DFT results

GeSb2Te4 (R3m), 2D slab, 1L by LDA (remark: doubtful) => valence band maximum below the vacuum level 5.38 eV
ZrSSe, 2D slab by HSE (remark: doubtful) => valence band maximum below the vacuum level 6.22 eV
ordered W0.5Mo0.5Te2 (Cm), 2D slab, 2L by r2SCAN+rVV10 (remark: doubtful) => valence band maximum below the vacuum level 4.99 eV
ThSiO4 (I41/amd), (110)-oriented surface, 12.6 Å thin film by HSE => valence band maximum below the vacuum level 8.10 eV
B2NP (R3m), (11-20)-oriented surface, 7.2 Å thin film by HSE => valence band maximum below the vacuum level 5.46 eV
sanmartinite (WZnO4), (001)-oriented surface, 5.0 Å thin film by HSE06@PBE => valence band maximum below the vacuum level 9.10 eV
zinc-blende InSb (F-43m), (110) surface, 6.9 Å film by LAK => valence band maximum below the vacuum level 4.75 eV [observed: ionisation energy 4.77 eV (single crystal, (110) face, 300 K, p-type, 5e14 cm-3, photoelectric emission)]
TiSiC2 (P63mc), (10-10)-oriented surface, 5.6 Å thin film by GGA-PBEsol => valence band maximum below the vacuum level 5.26 eV
PdLi2O2 (Immm), (010)-oriented surface, 3.8 Å thin film by GGA-PBE => valence band maximum below the vacuum level 3.81 eV
MnK2F4 (I4/mmm), (001)-oriented surface, 6.6 Å thin film by GGA-PBEsol => valence band maximum below the vacuum level 2.00 eV
Li2HCl (R-3m), (11-20)-oriented surface, 8.3 Å thin film by PW91 => valence band maximum below the vacuum level 5.32 eV
Zr2N2ClBr (R3m), sheet, 2 layers by SCAN (remark: doubtful) => valence band maximum below the vacuum level 6.38 eV